* Zr₂Nb₃AlGeSi₂ (Pnma, orthorhombic): DFT (r2SCAN) magnetic moment per atom 0.00 μB/atom
* sodium cobalt molybdenum oxide (Na₂₀CoMo₉O₄₀) (I4̄, tetragonal): r²SCAN+U (remark: the magnetic order is undecided) magnetic moment per atom 0.01 μB/atom
* Tl2Cd3ZnO4(BO3)2 (Pbam): DFT (r2SCAN) magnetic moment per atom 0.00 μB/atom
* lanthanum beryllium silicide (La₂Be₃₀Si₃) (P6̄, hexagonal): DFT (r2SCAN) magnetic moment per atom 0.00 μB/atom
* Zn₄Se₃Cl₂ (I4̄m2, tetragonal): r²SCAN+rVV10 magnetic moment per atom 0.00 μB/atom
* silver tantalate (R3̄c, rhombohedral): r²SCAN+rVV10 magnetic moment per atom 0.00 μB/atom
* HgSc7N7 (P4/mmm): DFT (r2SCAN) magnetic moment per atom 0.00 μB/atom
* PbP₂O₇ (P1̄, triclinic): r²SCAN+rVV10 magnetic moment per atom 0.00 μB/atom
* magnesium chromium vanadium oxide (Mg₂₄CrV₅O₃₀) (P1̄, triclinic): r²SCAN+U (remark: the magnetic order is undecided) magnetic moment per atom 0.02 μB/atom
* cesium hafnium nitride (Cs₂Hf₉N₁₂) (P2₁/c, monoclinic): r²SCAN+rVV10 magnetic moment per atom 0.00 μB/atom
* KC₄Bi₂Se (P2/m, monoclinic): r²SCAN+rVV10 magnetic moment per atom 0.00 μB/atom
* lanthanum palladium thorium sulfide (LaPd₄ThS₈) (I4̄, tetragonal): r²SCAN+rVV10 magnetic moment per atom 0.00 μB/atom
* potassium gallium hydride (KGaH₃) (P2₁/c, monoclinic): DFT (r2SCAN) magnetic moment per atom 0.00 μB/atom
* KB₄O₆ (P3̄, trigonal): DFT (r2SCAN) magnetic moment per atom 0.00 μB/atom
* Rb₃Ba₅TiNb₂VO₁₅(O₂) (P1, triclinic): DFT (r2SCAN) magnetic moment per atom 0.00 μB/atom
* cesium bismuth telluride (CsBiTe₂) (P3̄m1, trigonal): r²SCAN+rVV10 magnetic moment per atom 0.00 μB/atom
* lutetium indium selenide (LuInSe₂) (R3̄m, rhombohedral): r²SCAN+rVV10 magnetic moment per atom 0.00 μB/atom
* BaReSbO₇ (R3̄, rhombohedral): DFT (r2SCAN) magnetic moment per atom 0.00 μB/atom
* MgBeSiB₅ (Cmce, orthorhombic): DFT (r2SCAN) magnetic moment per atom 0.00 μB/atom
* Mg₈B₁₂O₂₅Te (P4̄3m, cubic): DFT (r2SCAN) magnetic moment per atom 0.00 μB/atom
* intermetallic SrNi₇Al₈ (R3̄m, rhombohedral): DFT (r2SCAN) magnetic moment per atom 0.00 μB/atom
* Ag₈CuMg₁₅Ga₇SnS₃₂ (P1, triclinic): r²SCANh magnetic moment per atom 0.00 μB/atom
* Zn₅Ge₄Ta₂O₁₈ (R3̄, rhombohedral): r²SCANh magnetic moment per atom 0.00 μB/atom
* calcium dysprosium scandium oxide (CaDyScO₄) (Pnma, orthorhombic): DFT (r2SCAN) (remark: 4f moments left out) magnetic moment per atom 0.00 μB/atom
* Cd₃S₂Cl₂ (R3̄m, rhombohedral): r²SCAN+rVV10 magnetic moment per atom 0.00 μB/atom
* barium nickel bismuth telluride (Ba₁₂Ni₂Bi₅Te) (Pm, monoclinic): r²SCAN+rVV10 magnetic moment per atom 0.12 μB/atom
* Sc5Th2Zr3C3N7 (Cm): DFT (r2SCAN) magnetic moment per atom 0.00 μB/atom
* TlY16BiNi14O56 (C2/m): r²SCAN+U magnetic moment per atom 0.00 μB/atom
* MgAg7BeIn23As16Se16 (P-42m): HSEsol magnetic moment per atom 0.00 μB/atom
* Na₂Hf₂As₂O (I4/mmm, tetragonal): DFT (r2SCAN) magnetic moment per atom 0.00 μB/atom
* cubic caesium tin chloride: DFT (r2SCAN) magnetic moment per atom 0.00 μB/atom
* intermetallic Co₃Ni₂Pt (C2, monoclinic): DFT (r2SCAN) magnetic moment per atom 1.26 μB/atom